With r²SCAN, we obtain for GaO (Immm) (at 2 GPa) a calculated minimum vertical band gap of 2.492 eV.